Computed values

YPtSiGe [C2/m], 2 + 2 superlattice by r²SCAN → mean bond length at the Si site for 3-fold coordination 2.408 Å, mean bond length at the Ge site for 3-fold coordination 2.471 Å